Computed values

NiAs-type ScTe, wavelength: 633, thickness: 10 | r²SCAN+rVV10, for the best-conducting or the mean polarisation (remark: above a zero of ε1 at 2.02 eV that is too damped to count) | lowest plasmon energy ħω_p (highest-conductivity or averaged polarization) 7.66 eV
BeW6O12 (space group R3), temperature: 300 | Boltzmann equation in r²SCAN | average κL (r2SCAN, 300 K) 17.7 W/m·K | lattice contribution to the thermal conductivity along the least conducting axis at 300 K, calculated by solving the BTE with the r²SCAN functional 16.86 W/m·K | κL,max/κL,min at 300 K (r2SCAN, BTE) 1.15 | r2SCAN Boltzmann-equation mean phonon linewidth relative to frequency at 300 K 0.93 % | proportion of κL due to wave-like phonon tunnelling at 300 K (Boltzmann equation, r2SCAN) 0.96 %